{"formula": "Ta2TiSnS8", "sg": "P-1", "xc": "r2SCAN+D3(BJ)", "density of states within about 0.4 eV of the Fermi level [states/eV per atom]": 0.410, "highest zone-centre vibration of the computed cell [cm⁻¹]": 355.1}
{"formula": "Sn2Pt2S7Te", "sg": "Cm", "case": "+1.8% shear strain between [001] and [010]", "xc": "HSE06", "lowest optical phonon at the zone centre (negative if imaginary) [cm⁻¹]": 71.74}
{"formula": "Ca2GeO4", "sg": "Pbam", "case": "on the lattice of Ca2SnO4", "xc": "HSE06+BSE", "refractive index at 589 nm with excitons": 2.023}
{"formula": "ceria (CeO2)", "case": "-1.5% biaxial strain in the (110) plane", "xc": "r²SCAN", "density [g/cm³]": 7.218, "mean distance to the nearest neighbour [Å]": 2.322, "shortest distance from O to its first shell of neighbours [Å]": 2.322, "longest distance from O to its first shell of neighbours [Å]": 2.365, "strain normal to the (110) plane [%]": 1.549, "measured": "unstrained CeO2 (Fm-3m): density = 7132 kg/m³ (296 K)"}
{"formula": "RbKMg2As2", "sg": "P4mm", "xc": "PET-OMat-S (machine-learned potential)", "elastic constant C44 [GPa]": 11.98, "Poisson's ratio (Hill average)": 0.221, "longitudinal speed of sound in a polycrystal [km/s]": 3.787, "transverse speed of sound in a polycrystal [km/s]": 2.266, "elastic Debye temperature [K]": 244.0}
{"formula": "Ti2Pt", "sg": "I4/mmm", "xc": "r²SCAN", "elastic constant C13 [GPa]": 135.4, "elastic constant C33 [GPa]": 227.8, "elastic constant C44 [GPa]": 101.3, "Poisson's ratio (Hill average)": 0.302, "longitudinal speed of sound in a polycrystal [km/s]": 5.253, "transverse speed of sound in a polycrystal [km/s]": 2.799}
{"formula": "ZrCoBi", "sg": "F-43m", "case": "+1% uniaxial strain along [110]", "xc": "HSE06", "computed smallest direct gap [eV]": 2.317}
{"formula": "NiPt5Cu4Ga2", "sg": "C2/m", "xc": "HSE06", "volume [Å³ per atom]": 13.5}
{"formula": "SrPtPb3", "sg": "I4mm", "case": "at 5 GPa", "xc": "r²SCAN", "volume [Å³ per atom]": 27.2}
{"formula": "NaAlAsH", "sg": "P63mc", "xc": "PBE0", "lowest optical phonon at the zone centre (negative if imaginary) [cm⁻¹]": 57.26}
{"formula": "W2O2Cl5F", "sg": "C2/m", "xc": "rVV10", "remark": "doubtful: the cell and its end members may not have kept one structure", "energy of mixing from WOF3 and WOCl3 in the Cmcm structure [meV/atom]": -30.16}
{"formula": "RbLiTeCl6", "sg": "P312", "xc": "r²SCAN", "energy of formation [eV per atom]": -1.38}
{"formula": "SrHfSi2O7", "sg": "Cmcm", "xc": "SevenNet-l3i5+D3(BJ) (machine-learned potential)", "remark": "without LO-TO splitting", "top optical phonon [cm⁻¹]": 1195}
{"formula": "TaMo3Se7Te", "sg": "P3m1", "case": "at 4.5 GPa", "xc": "r2SCAN+D3(BJ)", "lowest optical phonon at the zone centre (negative if imaginary) [cm⁻¹]": 23.23}
{"formula": "Be2Cd3SSe4", "sg": "Imm2", "xc": "r²SCAN", "computed smallest direct gap [eV]": 1.843}
{"formula": "TiTaMo2O6", "sg": "R3", "xc": "PBEsol", "energy of formation [eV per atom]": -2.14}